{"formula": "Nb3V2Cr", "sg": "Cmmm", "xc": "PET-OMat-S (machine-learned potential)", "remark": "doubtful: the cell and its end members may not have kept one structure", "energy relative to the composition-weighted average of V5Cr and Nb5Cr in their Cmmm forms [meV per atom]": 31.24}